Computed values

clean ruthenium (0001) surface, tricarbonyl(trimethylenemethane)ruthenium adsorbed on a full inhibitor layer of 1,2-ethanedithiol (bound by ethanedithiol → C2H5S2* + ½ H2; 3.2 per nm²), slab cell with a surface area of 1.57 nm²; r2SCAN+rVV10 (remark: not checked against measurements); molecular adsorption energy (negative if bound) -0.48 eV
a-SiO2 with an OH site density of 4.1 sites/nm², HfCl4 adsorbed on a full inhibitor layer of benzoic acid (bound by PhCOOH + OH* → C7H5O2* + H2O; 3.4 per nm²), less one molecule per cell,, slab cell with a surface area of 1.45 nm²; r2SCAN+rVV10 (remark: not checked against measurements; one patch of a glass that a learned potential made; the slab has a lower form); molecular adsorption energy (negative if bound) -1.61 eV
hydroxylated wurtzite ZnO(0001), with 5.6 bridging OH per nm², MoO2Cl2 adsorbed on a full inhibitor layer of aniline (bound by aniline + OH* → C6H6N* + H2O; 4.9 per nm²), 1.44 nm² cell; optB88-vdW//r2SCAN+rVV10 (remark: not checked against measurements; the polar slab has an unscreened field); molecular adsorption energy (negative if bound) -0.45 eV
clean c-TaN(100), distorted, tetrakis(dimethylamido)hafnium adsorbed on a full inhibitor layer of bis(dimethylamino)dimethylsilane (bound by SiMe2(NMe2)2 → SiC4H12N* + C2H6N*; 1.3 per nm²), slab cell with a surface area of 1.54 nm²; optB88-vdW//r2SCAN+rVV10 (remark: not checked against measurements; its electronic state is in doubt; the ideal slab's distortion is peculiar to this cell); molecular adsorption energy (negative if bound) -1.04 eV
adsorbate-free amorphous HfO2, tetrakis(tert-butoxo)hafnium adsorbed, slab cell with a surface area of 1.19 nm²; optB88-vdW//r2SCAN+rVV10 (remark: not checked against measurements; crowded by its periodic images; one patch of a glass that a learned potential made); molecular adsorption energy (negative if bound) -3.67 eV
Si0.5Ge0.5(100) terminated with OH on the Si atom and H on the Ge atom of every dimer, on alternate sides of the row, MoO2Cl2 adsorbed on a full inhibitor layer of (dimethylamino)trimethylsilane (bound by SiMe3(NMe2) + H* → SiC3H9* + C2H7N; 3.3 per nm²), slab cell with a surface area of 1.22 nm²; rev-vdW-DF2//r2SCAN+rVV10 (remark: not checked against measurements; one random arrangement of the alloy); molecular adsorption energy (negative if bound) -0.36 eV
a-Si3N4 with 4.3 NH2/nm² and 4.3 NH/nm², MoO2Cl2 adsorbed on a full inhibitor layer of octylphosphonic acid (bound by OctPO3H2 + NH2* → PC8H18O3* + NH3; 4.3 per nm²), slab cell with a surface area of 1.16 nm²; r2SCAN+rVV10 (remark: not checked against measurements; one patch of a glass that a learned potential made; the slab has a lower form); molecular adsorption energy (negative if bound) -0.39 eV
clean tungsten (110) surface, H2O adsorbed on a full inhibitor layer of methanethiol (bound by MeSH → CH3S* + ½ H2; 8.1 per nm²), slab cell with a surface area of 1.48 nm²; optB88-vdW//r2SCAN+rVV10 (remark: r2SCAN+rVV10 missed its lab check on layers' densities and losses); molecular adsorption energy (negative if bound) -0.28 eV
clean copper (111) surface, bis(2,4-dimethylpentadienyl)ruthenium adsorbed, slab cell with a surface area of 1.48 nm²; rev-vdW-DF2//r2SCAN+rVV10 (remark: this method missed its lab check on desorption); molecular adsorption energy (negative if bound) -0.84 eV
bare TiN(100) surface, RuO4 adsorbed on a full inhibitor layer of 2,2,6,6-tetramethyl-3,5-heptanedione (enol) (bound by Hthd → C11H19O2* + ½ H2; 1.7 per nm²), slab cell with a surface area of 1.78 nm²; optB88-vdW//r2SCAN+rVV10 (remark: not checked against measurements; its electronic state is in doubt); molecular adsorption energy (negative if bound) -6.11 eV
disordered RuO2 layer on Ru(0001), with 3.8 OH per nm² (a model of ruthenium's native oxide), tetrakis(dimethylamido)zirconium adsorbed, 1.57 nm² cell; optB88-vdW//r2SCAN+rVV10 (remark: not checked against measurements; includes a change of the surface's moments; includes a rearrangement of the surface; its electronic state is in doubt; one patch of a glass that a learned potential made); molecular adsorption energy (negative if bound) -3.48 eV
amorphous Al2O3 with 7.2 × 10¹⁴ F atoms/cm², HfCl4 adsorbed on a full inhibitor layer of aniline (bound by aniline → aniline*; 0.9 per nm²), slab cell with a surface area of 1.11 nm²; optB88-vdW//r2SCAN+rVV10 (remark: not checked against measurements; one patch of a glass that a learned potential made; the slab has a lower form); molecular adsorption energy (negative if bound) -1.36 eV
clean molybdenum (110) surface, (tert-butylimido)tris(dimethylamido)tantalum adsorbed on a full inhibitor layer of (dimethylamino)trimethylsilane (bound by SiMe3(NMe2) → SiC5H14N* + ½ H2; 2.0 per nm²), slab cell with a surface area of 1.54 nm²; r2SCAN+rVV10 (remark: not checked against measurements); molecular adsorption energy (negative if bound) -0.67 eV
bare NiAl(110) surface, MoO2Cl2 adsorbed on a full inhibitor layer of butanethiol (bound by BuSH → C4H9S* + ½ H2; 6.5 per nm²), less one molecule per cell,, slab cell with a surface area of 0.92 nm²; rev-vdW-DF2//r2SCAN+rVV10 (remark: not checked against measurements; it binds more strongly between the inhibitors; the adsorbed precursor is ionized, so this holds only at about one per cell; the reference layer relaxed to a lower form); molecular adsorption energy (negative if bound) -0.75 eV
(110)-oriented silicon terminated with one hydrogen per topmost surface atom, tetrakis(ethylmethylamido)hafnium adsorbed, slab cell with a surface area of 1.25 nm²; optB88-vdW//r2SCAN+rVV10 (remark: not checked against measurements; crowded by its periodic images); molecular adsorption energy (negative if bound) -1.04 eV
a-InGaZnO4 with an OH site density of 6.9 sites/nm², (cyclopentadienyl)tris(dimethylamido)hafnium adsorbed, slab cell with a surface area of 1.16 nm²; r2SCAN+rVV10 (remark: not checked against measurements; one patch of a glass that a learned potential made; the slab has a lower form); molecular adsorption energy (negative if bound) -2.53 eV
w-CoO(0001) with a bridging OH density of 5.7 × 10¹⁴ cm⁻² (Co native oxide model), tricarbonyl(trimethylenemethane)ruthenium adsorbed on a full inhibitor layer of butylphosphonic acid (bound by BuPO3H2 → PC4H10O3* + H*; 2.8 per nm²), less one molecule per cell,, slab cell with a surface area of 1.40 nm²; rev-vdW-DF2//r2SCAN+rVV10 (remark: not checked against measurements; this method nearly closes the oxide's gap); molecular adsorption energy (negative if bound) -0.84 eV
hydroxylated rutile SnO2(110), with 4.7 terminal OH and 4.7 bridging OH per nm², (cyclopentadienyl)tris(dimethylamido)hafnium adsorbed, slab cell with a surface area of 1.29 nm²; rev-vdW-DF2//r2SCAN+rVV10 (remark: not checked against measurements; an electron probably moves on adsorption; sensitive to the slab's thickness); molecular adsorption energy (negative if bound) -0.84 eV
model native oxide of Mo: a-MoO3, 4.1 OH nm⁻², (1-ethyl-1,4-cyclohexadiene)(ethylbenzene)ruthenium adsorbed, slab cell with a surface area of 1.46 nm²; HSE06-D3(BJ)//r2SCAN+rVV10 (remark: not checked against measurements; one patch of a glass that a learned potential made); molecular adsorption energy (negative if bound) -2.19 eV
amorphous WO3 with 4.1 OH per nm² (a model of tungsten's native oxide), carrying the product of O-H* + Ru(tmm)(CO)3 → O-Ru(CO)3(tmm·H)*, H2 adsorbed, 1.46 nm² cell; optB88-vdW//r2SCAN+rVV10 (remark: not checked against measurements; one patch of a glass that a learned potential made); molecular adsorption energy (negative if bound) -0.10 eV
bare Pt(111), bis(acetylacetonato)dioxomolybdenum adsorbed, 1.67 nm² cell; optB88-vdW//r2SCAN+rVV10 (remark: not checked against measurements; its electronic state is in doubt); molecular adsorption energy (negative if bound) -1.72 eV